Relaxed structures from a DFT study of these cases:
- an O vacancy with added NH near the interface of amorphous SiO2 on monolayer MoS2
- an O vacancy near the interface of amorphous SiO2 on monolayer MoS2

They can include metastable forms and reference structures, such as a clean host or a free molecule. Learned potentials proposed many of the starting structures, and made any amorphous part.

A periodic cell (H9Mo16NO85S32Si41, charge +2), relaxed in r2SCAN+rVV10:
184
Lattice="12.6898 0 0 0 10.9897 0 0 0 22.2049" pbc="T T T"
S 2.502 2.735 1.495
S 5.675 2.731 1.507
S 8.843 2.725 1.503
S 12.016 2.729 1.491
S 0.919 5.483 1.496
S 4.09 5.481 1.508
S 7.253 5.47 1.514
S 10.428 5.476 1.5
S 2.511 8.223 1.516
S 5.67 8.228 1.504
S 8.843 8.229 1.504
S 12.013 8.219 1.505
S 0.917 10.97 1.502
S 4.086 10.973 1.5
S 7.253 10.974 1.506
S 10.427 10.966 1.494
Mo 0.913 1.818 3.045
Mo 4.085 1.818 3.049
Mo 10.431 1.808 3.048
Mo 2.5 4.563 3.049
Mo 12.016 4.564 3.042
Mo 0.914 7.314 3.05
Mo 7.261 7.31 3.048
Mo 10.423 7.306 3.05
Mo 12.015 10.053 3.048
Mo 7.26 1.813 3.058
Mo 5.668 4.559 3.061
Mo 8.846 4.556 3.055
Mo 4.09 7.311 3.063
Mo 2.502 10.058 3.056
Mo 5.667 10.06 3.058
Mo 8.839 10.054 3.052
S 2.498 2.731 4.597
S 5.672 2.727 4.607
S 8.854 2.724 4.605
S 12.019 2.735 4.575
S 0.911 5.478 4.598
S 4.084 5.475 4.61
S 7.261 5.476 4.604
S 10.432 5.475 4.598
S 2.5 8.229 4.609
S 5.681 8.227 4.602
S 8.841 8.221 4.599
S 12.014 8.223 4.601
S 0.91 10.979 4.599
S 4.084 10.984 4.597
S 7.257 10.972 4.607
S 10.427 10.964 4.584
O 10.951 1.467 7.052
H 0.981 3.504 7.202
O 4.507 9.557 7.285
H 4.227 8.645 7.402
H 10.561 0.701 7.486
O 10.897 4.051 7.643
O 9.56 9.081 7.621
H 10.137 8.299 7.68
N 0.624 2.776 7.806
O 11.103 6.719 7.942
O 7.092 9.817 7.919
Si 11.602 2.629 7.996
H 11.979 7.066 8.143
Si 5.568 10.077 8.418
O 5.273 0.654 8.658
Si 10.789 5.29 8.705
Si 8.324 9.069 8.679
O 3.102 2.132 8.871
O 7.948 7.562 9.116
Si 1.54 2.318 9.194
O 9.269 5.319 9.226
Si 4.564 1.821 9.522
O 5.505 3.122 9.454
O 6.561 5.42 9.514
O 11.346 2.24 9.557
O 0.856 0.9 9.663
O 11.95 5.068 9.797
Si 7.98 6.122 9.824
O 5.416 9.222 9.767
O 8.667 9.875 10.026
Si 5.503 4.492 10.314
O 4.007 5.092 10.27
O 11.124 10.744 10.327
Si 12.09 1.051 10.392
O 1.278 3.407 10.391
O 1.597 6.004 10.437
Si 0.545 4.811 10.749
O 3.616 7.613 10.689
Si 4.468 8.913 11.032
Si 9.632 10.708 10.99
O 9.065 1.243 11.097
O 4.415 1.507 11.096
Si 3.083 6.152 11.058
O 3.423 10.124 11.255
O 8.093 6.081 11.435
O 12.393 1.432 11.935
O 5.834 4.352 11.897
O 10.54 5.956 12.013
Si 3.708 0.478 12.123
O 9.104 3.654 12.174
O 0.151 4.943 12.326
O 5.431 8.739 12.322
O 6.943 2.124 12.423
Si 8.567 2.133 12.364
Si 9.12 5.272 12.385
O 0.704 10.044 12.485
O 9.67 10.067 12.481
O 2.316 1.129 12.607
O 3.066 5.931 12.668
Si 0.792 0.641 12.844
O 12.52 7.571 12.758
Si 11.862 6.105 12.934
Si 6.028 3.28 13.091
O 4.712 0.049 13.322
Si 0.669 8.754 13.46
Si 5.75 9.8 13.519
O 7.265 10.326 13.485
O 9.051 1.307 13.692
O 4.621 2.778 13.731
O 2.193 8.216 13.694
Si 8.823 10.676 13.744
O 8.849 5.564 13.939
Si 2.739 6.724 14.045
O 0.405 0.869 14.387
O 6.857 3.876 14.36
O 11.384 5.979 14.478
O 1.556 6.015 14.925
O 4.11 6.804 14.919
O 5.529 9.059 14.924
O 0.027 9.277 14.871
Si 9.879 6.013 15.096
O 9.335 10.044 15.124
Si 4.036 2.849 15.25
O 2.822 3.881 15.297
Si 0.229 10.743 15.548
O 9.289 7.439 15.571
O 3.509 1.404 15.737
Si 4.799 7.945 15.831
Si 6.755 3.64 15.96
Si 1.768 4.844 16.031
Si 9.216 8.896 16.25
O 5.186 3.38 16.274
O 9.906 4.969 16.331
O 7.603 2.324 16.424
O 11.701 0.241 16.455
O 0.484 3.945 16.497
O 1.568 10.727 16.451
O 3.646 8.692 16.695
O 7.348 4.882 16.831
O 5.907 7.389 16.898
Si 2.624 0.843 16.965
O 7.833 9.151 17.087
O 10.497 8.932 17.229
O 2.36 5.503 17.405
Si 8.829 4.876 17.533
O 9.573 1.065 17.661
O 1.861 2.05 17.724
Si 11.147 0.82 17.848
Si 8.338 2.071 17.857
Si 0.579 3.046 17.867
Si 6.649 8.414 17.937
O 3.589 0.071 18.009
Si 3.827 9.461 18.108
O 11.945 2.189 18.211
O 8.938 3.498 18.376
O 9.143 6.11 18.511
O 5.414 9.323 18.532
H 6.674 0.847 18.741
O 12.656 8.456 18.713
Si 11.149 9.069 18.691
O 7.298 1.538 18.98
Si 2.054 5.252 18.99
O 11.316 10.667 19.013
O 0.92 4.076 19.08
O 2.691 8.854 19.096
H 4 4.228 19.343
O 7.401 7.829 19.253
Si 8.873 7.24 19.625
Si 1.304 8.172 19.603
O 1.502 6.579 19.725
O 10.098 8.314 19.697
O 3.413 4.849 19.782
O 8.81 6.588 21.119
O 1.01 8.74 21.115
H 8.194 5.853 21.194
H 0.843 9.687 21.15

A periodic cell (H9Mo16NO85S32Si41), relaxed in r2SCAN+rVV10:
184
Lattice="12.6898 0 0 0 10.9897 0 0 0 22.2049" pbc="T T T"
S 0.843 0.011 1.498
S 4.014 0.012 1.494
S 7.187 0.009 1.495
S 10.361 0.003 1.491
S 2.429 2.765 1.493
S 5.606 2.759 1.493
S 8.778 2.753 1.491
S 11.947 2.759 1.489
S 0.846 5.513 1.497
S 4.017 5.505 1.499
S 7.189 5.498 1.5
S 10.367 5.504 1.496
S 11.941 8.246 1.504
S 2.441 8.251 1.531
S 5.605 8.252 1.499
S 8.78 8.26 1.499
Mo 0.844 1.843 3.047
Mo 4.02 1.845 3.046
Mo 10.361 1.837 3.048
Mo 8.782 4.582 3.05
Mo 11.949 4.592 3.048
Mo 7.198 7.335 3.048
Mo 7.192 1.841 3.051
Mo 2.431 4.595 3.055
Mo 5.602 4.586 3.054
Mo 0.84 7.336 3.063
Mo 4.025 7.33 3.062
Mo 10.358 7.334 3.057
Mo 2.432 10.095 3.062
Mo 5.601 10.089 3.054
Mo 8.772 10.081 3.053
Mo 11.947 10.081 3.052
S 0.838 0.017 4.615
S 4.017 0.027 4.606
S 7.187 0.013 4.612
S 10.354 0.001 4.595
S 2.432 2.759 4.603
S 5.605 2.755 4.609
S 8.78 2.752 4.61
S 11.946 2.763 4.59
S 0.84 5.503 4.617
S 4.02 5.5 4.617
S 7.196 5.5 4.606
S 10.36 5.499 4.607
S 5.617 8.248 4.6
S 8.771 8.249 4.613
S 2.434 8.257 4.617
S 11.941 8.252 4.618
H 4.84 8.796 6.847
H 1.068 2.821 6.922
O 10.828 1.446 7.157
H 11.847 6.734 7.311
O 4.622 9.6 7.328
H 10.827 0.518 7.413
O 10.901 3.979 7.68
H 10.23 8.323 7.708
O 9.71 9.146 7.741
N 0.636 2.664 7.822
O 11.022 6.656 7.802
Si 11.622 2.564 8.016
O 7.207 9.867 7.992
Si 5.669 10.107 8.449
O 5.325 0.669 8.721
Si 10.814 5.27 8.654
Si 8.433 9.103 8.733
O 3.142 2.148 8.881
O 8.022 7.589 9.127
Si 1.574 2.317 9.202
O 9.326 5.335 9.271
Si 4.599 1.847 9.535
O 5.544 3.147 9.466
O 6.61 5.449 9.511
O 11.455 2.261 9.621
O 0.97 0.908 9.815
O 11.991 5.134 9.753
Si 8.032 6.147 9.821
O 5.524 9.279 9.828
O 8.748 9.858 10.124
Si 5.545 4.525 10.301
O 4.052 5.127 10.267
O 1.315 3.456 10.36
O 1.645 6.055 10.436
O 11.215 10.766 10.409
Si 12.175 1.079 10.467
Si 0.581 4.86 10.696
O 3.684 7.649 10.704
Si 3.131 6.192 11.046
Si 4.537 8.947 11.045
Si 9.718 10.724 11.044
O 9.139 1.258 11.134
O 4.44 1.558 11.121
O 3.484 10.152 11.285
O 8.114 6.106 11.44
O 5.874 4.38 11.89
O 12.44 1.478 12.019
O 10.568 6.001 12.002
Si 3.763 0.51 12.142
O 9.152 3.683 12.187
O 0.182 4.982 12.283
O 6.994 2.15 12.409
Si 8.619 2.162 12.376
Si 9.154 5.306 12.376
O 5.47 8.751 12.362
O 0.757 10.081 12.517
O 9.753 10.112 12.553
O 2.38 1.148 12.673
O 3.118 5.96 12.661
O 12.557 7.607 12.755
Si 0.852 0.675 12.893
Si 11.901 6.136 12.905
Si 6.072 3.302 13.071
O 4.779 0.081 13.336
Si 0.711 8.777 13.468
Si 5.801 9.822 13.539
O 7.32 10.344 13.506
O 9.076 1.353 13.727
O 4.673 2.784 13.716
O 2.232 8.235 13.704
Si 8.869 10.718 13.785
O 8.885 5.601 13.931
Si 2.787 6.743 14.038
O 6.895 3.903 14.344
O 0.468 0.882 14.44
O 11.428 5.999 14.454
O 1.608 6.02 14.912
O 4.154 6.832 14.918
O 0.071 9.282 14.887
O 5.576 9.09 14.952
Si 9.926 6.048 15.078
Si 4.075 2.853 15.227
O 2.832 3.852 15.234
O 9.36 10.099 15.178
O 9.348 7.484 15.543
Si 0.288 10.737 15.581
O 3.576 1.405 15.735
Si 4.839 7.967 15.844
Si 6.783 3.675 15.944
Si 1.813 4.83 15.999
O 5.208 3.428 16.247
O 9.944 5.003 16.31
Si 9.256 8.918 16.271
O 7.616 2.355 16.416
O 11.766 0.23 16.492
O 0.518 3.952 16.474
O 1.641 10.71 16.459
O 3.687 8.709 16.709
O 7.385 4.918 16.803
O 5.94 7.396 16.909
Si 2.684 0.846 16.961
O 7.868 9.146 17.105
O 10.53 8.946 17.246
O 2.451 5.454 17.362
Si 8.865 4.918 17.513
O 9.616 1.116 17.602
O 1.898 2.055 17.687
Si 8.376 2.107 17.839
Si 0.621 3.055 17.85
Si 11.176 0.839 17.858
O 3.653 0.093 18.009
Si 6.684 8.411 17.959
Si 3.87 9.479 18.126
O 11.983 2.208 18.199
O 8.972 3.537 18.348
O 9.176 6.165 18.464
O 5.458 9.336 18.54
O 12.681 8.511 18.699
Si 11.168 9.099 18.72
H 6.787 0.819 18.788
O 7.358 1.569 18.973
O 0.983 4.082 19.05
Si 2.115 5.259 18.954
O 11.285 10.7 19.03
O 2.736 8.88 19.108
O 7.42 7.823 19.273
H 3.969 4.133 19.502
O 1.54 6.609 19.597
Si 8.901 7.238 19.643
Si 1.325 8.209 19.586
O 10.122 8.319 19.701
O 3.456 4.895 19.782
O 0.947 8.795 21.04
O 8.865 6.558 21.102
H 8.087 6.056 21.364
H 1.621 8.746 21.729

A periodic cell (H9Mo16NO85S32Si41, charge +1, net moment 1 μB), relaxed in r2SCAN+rVV10:
184
Lattice="12.6898 0 0 0 10.9897 0 0 0 22.2049" pbc="T T T"
S 2.47 2.736 1.476
S 5.643 2.731 1.484
S 8.811 2.725 1.481
S 11.983 2.731 1.472
S 0.886 5.485 1.477
S 4.057 5.481 1.488
S 7.221 5.469 1.495
S 10.399 5.476 1.483
S 2.483 8.218 1.5
S 5.639 8.225 1.488
S 8.812 8.231 1.49
S 11.979 8.215 1.488
S 0.885 10.968 1.48
S 4.055 10.971 1.48
S 7.222 10.972 1.487
S 10.394 10.965 1.476
Mo 0.881 1.817 3.025
Mo 4.054 1.816 3.03
Mo 7.228 1.813 3.039
Mo 10.398 1.808 3.03
Mo 2.467 4.565 3.033
Mo 5.636 4.557 3.044
Mo 8.817 4.554 3.037
Mo 11.986 4.565 3.026
Mo 0.883 7.312 3.037
Mo 4.058 7.308 3.05
Mo 7.231 7.309 3.035
Mo 10.393 7.305 3.038
Mo 2.472 10.057 3.038
Mo 5.637 10.06 3.041
Mo 8.808 10.054 3.039
Mo 11.982 10.052 3.029
S 2.467 2.731 4.581
S 5.639 2.725 4.593
S 8.82 2.723 4.591
S 11.986 2.735 4.564
S 0.879 5.477 4.588
S 4.051 5.472 4.598
S 7.23 5.473 4.591
S 10.4 5.472 4.587
S 2.468 8.229 4.598
S 5.651 8.225 4.59
S 8.809 8.221 4.592
S 11.982 8.225 4.59
S 0.878 10.977 4.583
S 4.052 10.984 4.584
S 7.224 10.973 4.595
S 10.397 10.964 4.572
H 1.049 2.982 6.967
O 10.834 1.475 7.097
H 4.479 8.625 7.202
O 4.537 9.577 7.316
H 10.732 0.577 7.431
O 10.88 4.008 7.668
H 10.157 8.297 7.692
O 9.614 9.105 7.679
N 0.609 2.692 7.827
H 11.986 6.943 7.846
O 11.059 6.686 7.886
Si 11.594 2.588 8.007
O 7.129 9.838 7.962
Si 5.598 10.089 8.44
O 5.278 0.659 8.682
Si 10.788 5.272 8.685
Si 8.361 9.082 8.708
O 3.103 2.138 8.88
O 7.963 7.572 9.123
Si 1.537 2.308 9.21
O 9.278 5.323 9.242
Si 4.562 1.829 9.528
O 5.508 3.128 9.465
O 6.567 5.429 9.516
O 11.397 2.239 9.592
O 0.91 0.891 9.776
O 11.954 5.095 9.784
Si 7.989 6.13 9.822
O 5.454 9.248 9.805
O 8.694 9.861 10.077
Si 5.508 4.502 10.313
O 4.013 5.101 10.276
Si 12.121 1.057 10.444
O 1.278 3.422 10.388
O 1.605 6.023 10.441
O 11.157 10.748 10.378
Si 0.547 4.827 10.729
O 3.637 7.623 10.7
Si 4.485 8.924 11.045
Si 9.66 10.711 11.021
O 9.087 1.245 11.119
O 4.412 1.521 11.108
Si 3.091 6.165 11.058
O 3.433 10.129 11.278
O 8.089 6.088 11.437
O 5.84 4.361 11.899
O 12.391 1.451 11.995
O 10.538 5.975 12.012
Si 3.716 0.489 12.135
O 9.112 3.664 12.184
O 0.151 4.961 12.311
O 5.432 8.74 12.35
O 6.952 2.131 12.419
Si 8.577 2.143 12.372
Si 9.121 5.285 12.382
O 0.714 10.062 12.511
O 9.691 10.083 12.521
O 2.331 1.138 12.643
O 3.075 5.942 12.67
O 12.521 7.588 12.765
Si 0.806 0.658 12.877
Si 11.866 6.119 12.924
Si 6.035 3.285 13.086
O 4.727 0.063 13.333
Si 0.674 8.764 13.473
Si 5.756 9.809 13.535
O 7.273 10.332 13.504
O 9.047 1.325 13.713
O 4.63 2.781 13.729
O 2.197 8.223 13.705
Si 8.827 10.693 13.768
O 8.848 5.58 13.937
Si 2.746 6.731 14.047
O 0.432 0.874 14.425
O 6.863 3.879 14.358
O 11.388 5.986 14.47
O 1.564 6.016 14.925
O 4.114 6.815 14.925
O 5.53 9.075 14.946
O 0.037 9.278 14.89
Si 9.884 6.026 15.089
Si 4.042 2.848 15.245
O 9.331 10.068 15.155
O 2.826 3.878 15.287
O 9.3 7.457 15.562
Si 0.243 10.74 15.574
O 3.512 1.404 15.734
Si 4.801 7.953 15.843
Si 6.76 3.643 15.958
Si 1.776 4.842 16.028
O 5.19 3.38 16.27
O 9.907 4.979 16.32
Si 9.219 8.904 16.263
O 7.609 2.33 16.426
O 11.711 0.238 16.474
O 0.492 3.944 16.495
O 1.58 10.72 16.48
O 3.648 8.694 16.712
O 7.35 4.889 16.824
O 5.908 7.39 16.908
Si 2.638 0.846 16.972
O 7.836 9.146 17.101
O 10.5 8.937 17.237
O 2.377 5.495 17.398
Si 8.833 4.891 17.526
O 9.582 1.08 17.661
O 1.873 2.056 17.724
Si 11.152 0.823 17.862
Si 8.347 2.086 17.86
Si 0.589 3.05 17.87
O 3.615 0.084 18.009
Si 6.652 8.409 17.952
Si 3.833 9.471 18.121
O 11.956 2.191 18.215
O 8.948 3.515 18.368
O 9.146 6.136 18.484
O 5.419 9.324 18.542
O 12.66 8.466 18.7
Si 11.152 9.072 18.702
H 6.705 0.843 18.77
O 7.308 1.56 18.985
Si 2.065 5.26 18.987
O 11.308 10.671 19.025
O 0.931 4.083 19.076
O 2.688 8.885 19.107
O 7.398 7.822 19.266
H 3.982 4.194 19.396
Si 8.876 7.235 19.634
Si 1.302 8.188 19.605
O 1.506 6.594 19.693
O 10.102 8.31 19.698
O 3.42 4.869 19.785
O 8.827 6.573 21.111
O 0.993 8.728 21.111
H 0.998 9.681 21.233
H 8.106 5.959 21.278

A periodic cell (H9Mo16NO85S32Si41), relaxed in HSE06+D3(BJ):
184
Lattice="12.6898 0 0 0 10.9897 0 0 0 22.2049" pbc="T T T"
S 0.807 0.037 1.526
S 3.978 0.039 1.524
S 7.15 0.036 1.524
S 10.324 0.029 1.519
S 2.393 2.791 1.524
S 5.57 2.785 1.524
S 8.741 2.779 1.521
S 11.911 2.785 1.519
S 0.81 5.538 1.526
S 3.981 5.53 1.529
S 7.152 5.523 1.53
S 10.331 5.529 1.525
S 5.568 8.278 1.528
S 8.744 8.286 1.527
S 11.905 8.272 1.531
S 2.404 8.278 1.56
Mo 0.807 1.869 3.057
Mo 3.983 1.872 3.058
Mo 7.156 1.868 3.062
Mo 10.325 1.863 3.057
Mo 2.394 4.621 3.066
Mo 5.566 4.612 3.066
Mo 8.746 4.608 3.06
Mo 11.913 4.619 3.058
Mo 0.803 7.362 3.071
Mo 3.988 7.355 3.071
Mo 7.163 7.361 3.057
Mo 10.322 7.36 3.064
Mo 2.395 10.122 3.071
Mo 5.565 10.116 3.063
Mo 8.736 10.107 3.061
Mo 11.911 10.107 3.06
S 0.801 0.042 4.603
S 7.152 0.038 4.601
S 10.318 0.026 4.583
S 3.98 0.054 4.596
S 2.394 2.785 4.594
S 5.569 2.781 4.601
S 8.744 2.778 4.599
S 11.91 2.789 4.578
S 0.802 5.53 4.605
S 3.983 5.526 4.607
S 7.161 5.527 4.596
S 10.324 5.526 4.595
S 2.396 8.282 4.604
S 5.581 8.273 4.586
S 8.736 8.276 4.599
S 11.905 8.279 4.604
H 4.867 8.861 6.751
H 1.054 2.815 6.915
O 10.812 1.465 7.139
H 11.874 6.744 7.343
O 4.604 9.61 7.291
H 10.817 0.537 7.38
O 10.895 3.984 7.69
H 10.184 8.268 7.712
O 9.656 9.083 7.728
N 0.621 2.657 7.811
O 11.037 6.655 7.803
Si 11.611 2.566 8.01
O 7.172 9.842 7.989
Si 5.634 10.1 8.429
O 5.303 0.661 8.718
Si 10.814 5.276 8.657
Si 8.395 9.081 8.733
O 3.121 2.137 8.884
Si 1.552 2.306 9.192
O 7.976 7.585 9.175
O 9.327 5.356 9.264
Si 4.574 1.83 9.538
O 5.52 3.126 9.486
O 6.619 5.405 9.531
O 11.444 2.243 9.608
O 0.949 0.894 9.794
O 11.988 5.139 9.754
Si 8.024 6.132 9.839
O 5.46 9.262 9.792
O 8.731 9.873 10.095
O 1.29 3.442 10.348
Si 5.542 4.501 10.322
O 4.062 5.122 10.287
O 1.651 6.03 10.437
O 11.193 10.761 10.411
Si 12.162 1.065 10.456
Si 0.574 4.85 10.693
O 3.675 7.629 10.744
Si 4.523 8.935 11.042
Si 9.693 10.72 11.035
O 9.12 1.252 11.141
O 4.413 1.526 11.118
Si 3.126 6.17 11.065
O 3.464 10.126 11.301
O 8.113 6.072 11.455
O 5.863 4.354 11.91
O 12.44 1.452 12.006
O 10.559 5.98 12.013
Si 3.744 0.486 12.147
O 9.16 3.664 12.213
O 0.174 4.976 12.276
O 5.497 8.768 12.329
O 7 2.148 12.446
Si 8.621 2.148 12.392
Si 9.154 5.284 12.394
O 0.75 10.054 12.529
O 9.711 10.088 12.532
O 2.366 1.119 12.684
O 3.094 5.927 12.674
O 12.53 7.594 12.767
Si 0.837 0.649 12.891
Si 11.892 6.118 12.907
Si 6.075 3.296 13.102
O 4.767 0.066 13.334
Si 0.696 8.753 13.479
Si 5.794 9.816 13.531
O 7.306 10.344 13.537
O 9.087 1.326 13.728
O 2.203 8.189 13.719
O 4.687 2.771 13.753
Si 8.861 10.697 13.782
O 8.89 5.585 13.947
Si 2.769 6.706 14.051
O 0.433 0.863 14.43
O 6.892 3.908 14.369
O 11.429 5.969 14.456
O 1.611 5.975 14.939
O 4.142 6.807 14.913
O 5.546 9.064 14.925
O 0.068 9.268 14.895
Si 9.934 6.031 15.088
O 9.369 10.069 15.162
Si 4.098 2.839 15.264
O 2.847 3.822 15.275
O 9.368 7.468 15.547
Si 0.293 10.724 15.576
O 3.618 1.393 15.782
Si 4.829 7.943 15.828
Si 6.796 3.67 15.967
Si 1.821 4.795 16.03
O 5.227 3.423 16.277
O 9.955 5 16.329
Si 9.258 8.902 16.266
O 7.628 2.346 16.423
O 1.665 10.701 16.417
O 11.796 0.207 16.517
O 0.534 3.912 16.506
O 3.686 8.675 16.705
O 7.405 4.901 16.831
O 5.941 7.377 16.879
Si 2.697 0.815 16.973
O 7.86 9.124 17.079
O 10.515 8.938 17.259
O 2.448 5.424 17.391
Si 8.885 4.894 17.535
O 9.633 1.099 17.592
O 1.9 2.006 17.71
Si 8.395 2.086 17.837
Si 11.186 0.816 17.871
Si 0.636 3.014 17.877
Si 6.683 8.384 17.933
O 3.638 0.04 18.026
Si 3.863 9.429 18.126
O 11.995 2.176 18.225
O 8.997 3.507 18.35
O 9.196 6.116 18.514
O 5.452 9.29 18.53
O 12.669 8.495 18.719
Si 11.157 9.079 18.73
H 6.805 0.801 18.782
O 7.384 1.54 18.971
Si 2.109 5.234 18.979
O 11.273 10.678 19.042
O 1.003 4.036 19.077
O 2.731 8.82 19.099
O 7.426 7.792 19.237
H 3.983 4.153 19.542
O 1.503 6.575 19.606
Si 1.314 8.176 19.594
Si 8.896 7.218 19.654
O 10.113 8.297 19.706
O 3.452 4.901 19.814
O 8.823 6.581 21.127
O 0.968 8.765 21.051
H 8.038 6.1 21.392
H 1.634 8.681 21.74
